Computed values

When TiV2CrN4 [Cmmm] is calculated with SOGGA (remark: doubtful), the net magnetization is 0.0 Bohr magnetons per atom. When Ca4NiS6 [R-3c, rhombohedral] is calculated with r²SCAN, the orientationally averaged effective hole mass (harmonic average) is 0.660 m0, the Hill-averaged shear modulus GH is 25.54 GPa, the isotropic Young's modulus in the Voigt–Reuss–Hill (VRH) scheme is 65.37 GPa, the elastic modulus C11 is 87.11 GPa and the elastic modulus C12 is 37.25 GPa. We ran r2SCAN+D3(BJ) on HfZrSeO5 [Pm, monoclinic] (-1.5% [010] uniaxial strain, lateral dimensions fixed) (remark: doubtful) and found that its orientationally averaged effective hole mass (harmonic average) is 0.575 m0. When NiCo6Ag [P4/mmm, tetragonal] is calculated with r²SCAN, the net magnetization is 1.5 Bohr magnetons per atom. When Mg2Sc2Hf [I4/mmm] is calculated with OFR2, the ΔEf is 0.0 eV atom⁻¹. We ran r²SCAN on Au8In2Bi [P-1, triclinic] and found that its cell parameter a is 5.224 angstrom, its lattice parameter b is 5.721 angstrom, its c-axis length is 8.024 angstrom, its crystallographic density Dx is 15.03 g cm⁻³, its mean nearest-neighbour distance is 2.849 angstrom and its shortest bond length from Au to its first coordination sphere is 2.764 angstrom. When HfVPt2Se8 [P2/m, monoclinic] (spin-unpolarized) is calculated with rev-vdW-DF2, the electronic DOS in a window of about ±0.4 eV centered on the Fermi energy is 0.494 states/eV per atom. We ran HSE on Fe3As2O8 [P-1] (+1% biaxial strain in the (001) plane) and found that its calculated Eg is 2.3 eV.